compound  space group  case  functional  remark  electron band mass [m_0]  observed
SbBN₂  C2/m, No. 12  under biaxial strain of +1.2% in the (100) plane  rVV10  doubtful: the gap is so narrow that the bands may be inverted  0.51  -
ordered Ca₂AlTa₀.₅Nb₀.₅O₆  I4/mmm, No. 139  -  r2SCAN+rVV10  doubtful  0.43  -
MnTiO₃-II  -  under biaxial strain of +1.5% in the (0001) plane  DFT (PBE)  doubtful  2.46  -
orthorhombic BaTiO₃  -  +2.4% (001) biaxial strain, out-of-plane dimension fixed  DFT (PBEsol)  -  0.88  BaTiO3 (P4mm): electron mass = 6.5 m_e (n-type)
Pb₂SnTiO₆  Pmm2, No. 25  -  DFT (PBEsol)  -  0.60  -
ZnInAlO₄  Imma, No. 74  -  DFT (PBE)  -  0.24  -
cubic CaTiO₃  -  -  WC  -  0.53  -
ordered InGa₀.₅Al₀.₅O₃  R3, No. 146  -  PW91  -  0.23  -
ordered ZnS₀.₆₂₅Se₀.₃₇₅  P3m1, No. 156  -  DFT (PBEsol)  -  0.14  -
MgPb₃O₄  P4mm, No. 99  -  revTPSS  -  0.44  -
CaCo₂Se₄  Fd3̄m, No. 227  -  PBEsol+U  -  0.47  -
Ga5AlAs6  Cm  +0.75% biaxial strain in the (001) plane  DFT (PBE)  doubtful: the gap is so narrow that the bands may be inverted  0.02  -
SrPbSi2O6  P4/mmm  -  DFT (PBE)  -  0.29  -
ordered Hf₀.₂₅Zr₀.₂₅Ti₀.₅O₂  Pm, No. 6  +1.6% (001) biaxial strain, out-of-plane dimension fixed  PBE+U  -  1.06  -
ordered Hf₀.₇₅Zr₀.₂₅SSe  P3m1, No. 156  under biaxial strain of +2.4% in the (0001) plane  DFT (r2SCAN)  -  0.67  -
ordered Sn₀.₂Si₀.₈C  P3m1, No. 156  +4.5% [112̄0] uniaxial strain  DFT (PBEsol)  -  0.44  -